Computed values

A neutral missing O atom (site 1 of 2) in ordered Mg₀.₅Zn₀.₅O [No. 26] (32-atom cell, from the pure elements) was studied in AM05 (remark: doubtful: it includes the strain energy of another functional's geometry), where its formation enthalpy equals 4.71 eV.